Simulation summary

Crystal; Space group; Functional; Result
CaPdZn; Pnma, no. 62; r²SCAN; "current spin polarization P (majority minus minority) 0.0 %; maximum-to-minimum plasma frequency ratio 1.19"
A15 Nb3Sb; -; r²SCAN; current spin polarization P (majority minus minority) 0.0 %
WTe2Br; Pmmn, no. 59; r²SCAN+rVV10; "current spin polarization P (majority minus minority) 0.0 %; rms Fermi velocity 3.70 10⁵ m/s; lowest Drude plasma frequency in any crystal direction 1.25 eV; resistivity–mean free path product 27.0 10⁻¹⁶ Ω m²; best-axis ρλ product 13.5 10⁻¹⁶ Ω m²; highest ρλ among the transport axes 107.6 10⁻¹⁶ Ω m²"
ScFeB2; Pnma, no. 62; r²SCAN; "current spin polarization P (majority minus minority) 20 %; lowest Drude plasma frequency in any crystal direction 1.23 eV; max. eigenvalue of the ωp tensor 1.45 eV; resistivity–mean free path product 62.2 10⁻¹⁶ Ω m²; best-axis ρλ product 58.7 10⁻¹⁶ Ω m²; highest ρλ among the transport axes 67.6 10⁻¹⁶ Ω m²"
Nb2CAs MAX phase; -; r²SCAN+rVV10; "current spin polarization P (majority minus minority) 0.0 %; rms Fermi velocity 6.74 10⁵ m/s; lowest Drude plasma frequency in any crystal direction 4.85 eV; resistivity–mean free path product 12.7 10⁻¹⁶ Ω m²; best-axis ρλ product 10.7 10⁻¹⁶ Ω m²; highest ρλ among the transport axes 14.0 10⁻¹⁶ Ω m²"
LiSr2GeN2; P21/m, no. 11; r²SCAN+rVV10; "current spin polarization P (majority minus minority) 0.0 %; vF 7.75 10⁵ m/s; lowest Drude plasma frequency in any crystal direction 0.44 eV; resistivity–mean free path product 54.1 10⁻¹⁶ Ω m²; best-axis ρλ product 18.6 10⁻¹⁶ Ω m²; max. eigenvalue of the ωp tensor 4.52 eV"
LaPtSi3; I4mm, no. 107; r²SCAN; "current spin polarization P (majority minus minority) 0.0 %; lowest Drude plasma frequency in any crystal direction 2.78 eV; max. eigenvalue of the ωp tensor 5.17 eV; resistivity–mean free path product 19.6 10⁻¹⁶ Ω m²; best-axis ρλ product 15.5 10⁻¹⁶ Ω m²; highest ρλ among the transport axes 41.2 10⁻¹⁶ Ω m²"
RuRhP2; P21/m, no. 11; r²SCAN; "current spin polarization P (majority minus minority) 0.0 %; lowest Drude plasma frequency in any crystal direction 2.73 eV; max. eigenvalue of the ωp tensor 4.48 eV; resistivity–mean free path product 24.3 10⁻¹⁶ Ω m²; best-axis ρλ product 14.6 10⁻¹⁶ Ω m²; highest ρλ among the transport axes 42.9 10⁻¹⁶ Ω m²"